Simulation summary

## orthorhombic FeGeSe2 (space group Aem2)
r2SCAN results
formation enthalpy: -0.3 eV/atom

## Li5CuSi2 (space group P-4m2)
r2SCAN results
calculated band-gap energy: 0.0 eV

## tetragonal Sc4PbCBi (space group I4mm)
PBEsol results
bulk modulus B: 79 GPa

## trigonal Ba3In2MoO9 (space group P-3m1)
r2SCAN results
low-frequency dielectric constant: 37

## monoclinic PbBeB2O5 (space group P21/c), temperature: 300
r2SCAN results
r2SCAN-BTE phonon thermal conductivity at 300 K, maximised over all directions: 3.68 W m⁻¹ K⁻¹
average lattice thermal conductivity κL at 300 K without isotope scattering (Boltzmann transport equation, r2SCAN): 2.85 W m⁻¹ K⁻¹
4ph scattering rate Γ_4ph normalised by the total rate for heat-carrying modes at 300 K (BTE with r2SCAN force constants): 8 %
thermal-conductivity-weighted median phonon mean free path at 300 K from r2SCAN BTE calculations: 4.6 nm

## NaAu(SH)2 (space group C2)
r2SCAN results
G: 4 GPa
E-modulus: 12 GPa

## monoclinic PbSn(BF4)F3 (space group Cc)
r2SCAN results
net magnetic moment μ: 0.0 μB per atom

## tetragonal NaAgS (space group P4/nmm)
r2SCAN results
crystallographic density Dx: 4.59 g cm⁻³
energy relative to competing phases: 20 meV per atom
cohesive energy Ec: 3.03 eV/atom

## rhombohedral MgZnSn2O6 (space group R3)
HSE06 results
volume per atom: 11 Å³ per atom

## Rb2TeSe4 (space group C2/m)
r2SCAN+rVV10 results
Fröhlich coupling constant for electrons: 1.80
large electron polaron binding energy: 32.0 meV
average energy of the polar LO modes: 17 meV
static dielectric constant used in the polaron calculation: 14.3

## cubic TlOH (space group P213)
r2SCAN+rVV10 results
bulk modulus B: 21 GPa

## Ba2NI (space group P-3m1)
r2SCAN+rVV10 results
formation enthalpy: -1.3 eV/atom

## β-TeI (space group C2/m)
r2SCAN+rVV10 results
electron effective mass m*: 0.35 m₀

## orthorhombic VNi2Ir (space group Pmmn)
r2SCAN, from the Fermi surface results
average plasma frequency: 2.57 eV

## tetragonal Ca4BiSbO (space group I4mm)
HSE06 results
calculated smallest direct gap: 1.82 eV

## rhombohedral Pb2Si2PoO8 (space group R-3m)
HSE06 results
calculated smallest direct gap: 3.47 eV

## rhombohedral Sc2Cd6SnC (space group R3m)
r2SCAN results
solar absorptivity of a planar surface: 21 %
negative of the ratio of the real to the imaginary part of the permittivity at 532 nm: 1.07
optical reflectivity at a wavelength of 532 nm: 78 %
visible light transmittance of a film 10 nm thick: 19 %
variation of reflectance R with polarisation at 532 nm: 12 points

## CdCl2-type CdBr2 (space group R-3m)
r2SCAN, of the electrons alone, at long wavelengths results
birefringence magnitude: 0.172
refractive index: 1.941
experiment: refractive index 1.866 (at 589 nm, least principal value)

## rhombohedral NaGeBO4 (space group R3c)
HSE06, on the structure from r2SCAN+rVV10, of the electrons alone, at long wavelengths results
refractive index n (HSE06): 1.520
birefringence at the HSE06 level: 0.008

## AgAuF4 (space group C2/m)
DD-r2SCANH with spin-orbit coupling results
calculated band-gap energy: 3.5 eV

## tetragonal ThPd3 (space group I4/mmm)
r2SCAN results
net magnetic moment μ: 0.0 μB per atom

## AcGaGeO5 (space group Pbam)
r2SCAN results
volume per atom: 13 Å³ per atom

## orthorhombic GaTeCl (space group Pnnm)
r2SCAN+D4 results
electric field gradient Vzz at the Cl site: 17.37 10²¹ V/m²
field-gradient asymmetry (Vxx − Vyy)/Vzz at the Cl nucleus: 0.00
³⁵Cl nuclear quadrupole resonance frequency: 17.15 MHz
magnitude of the quadrupole coupling constant (QCC) of ³⁵Cl: 34.31 MHz

## rhombohedral GeAs (space group R3m)
r2SCAN+rVV10 results
formation enthalpy: 0.0 eV/atom